First-principles data

- zinc gallium tin antimonide ZnGaSnSb3 [Imm2], (001) facet: the study of adsorption in HSE06+D4 (starting from r²SCAN's structures) (remark: at this coverage) adsorption energy of N by HSE06+D4 1.72 eV
- TbTi2Ga4 intermetallic [I4/mmm], (101) facet: the study of adsorption in HSE06+D4 (starting from r²SCAN's structures) adsorption energy of N by HSE06+D4 -1.54 eV